Simulation summary

alpha-quartz SiO2 [P3221], N on O's site, charge 0, C1 symmetry, atom: the defect's N, with 2 Si as neighbours; PBEsol at r2SCAN's lattice; Einstein frequency along the stiffest axis (all other atoms fixed): 953 cm-1
InGaZnO4 quenched into the amorphous state at 270 K ps⁻¹, Zn atom (neighbours O at 1.89, 2.01, 2.01 and 2.14 Å; nearest metal Zn at 2.72 Å; 2.88 Å from the defect) at interstitial H (charge +1; as a hydroxyl; nearest metals In at 2.6 Å, In at 2.7 Å, In at 2.8 Å, Ga at 2.8 Å and Zn at 2.9 Å); r2SCAN ΔSCF (remark: not checked against measurements; a learned potential made the glass; includes a lasting rearrangement of the glass; without the cell's charged background, about 0.2 eV higher per unit of positive charge); ΔBE(Zn 2p) relative to the Zn mean in the defect-free film: 0.32 eV
freestanding HfO2 membrane with (001) faces and 6 cation layers, derived from the monoclinic P21/c polymorph, each surface carrying 4 added H2O per 26 Å²; r2SCAN+rVV10 (remark: not checked against measurements); mean Bader charge of the cations in cation layer 1, counted inward from the surface and averaged over the two faces: 2.66 e; mean Bader charge of the cations in cation layer 2, counted inward from the surface and averaged over the two faces: 2.65 e; mean Bader charge of the cations in cation layer 3, counted inward from the surface and averaged over the two faces: 2.65 e
Si-I, V_Si-Ge_Si pair, total spin moment of 0 μB in the 0 charge state and 1 μB in the -1 charge state, with a metastable structure in the -1 charge state; HSE (remark: the spin is unsure; such values missed their lab check); lattice relaxation energy in charge state 0, starting from the relaxed structure of charge state -1: 0.19 eV; S (q = 0, from the q = -1 geometry): 14; accepting-mode phonon energy ħΩ for charge state 0, along the 0/-1 configuration coordinate: 14 meV; lattice relaxation energy in charge state -1, starting from the relaxed structure of charge state 0: 0.20 eV; S (q = -1, from the q = 0 geometry): 16; accepting-mode phonon energy ħΩ for charge state -1, along the 0/-1 configuration coordinate: 13 meV
Ru(0001), with a quarter layer of O in hcp hollows (2×2), N atom (in C6H18N3Ti; bonded to 2 C and Ti, and to Ru of the surface) of the adsorbed product of the step Ti(NMe2)4 → Ti(NMe2)3* + NMe2*, coverage 0.99 per nm²; PBEsol ΔSCF on r2SCAN+rVV10 geometries (remark: not checked against measurements; the product may have lower forms); ΔE_B(N 1s) vs. gas-phase Ti[N(CH3)2]4 (N bonded to 2 C and Ti) after adding Φ of the adsorbate-free surface to the Fermi-referenced E_B: 0.63 eV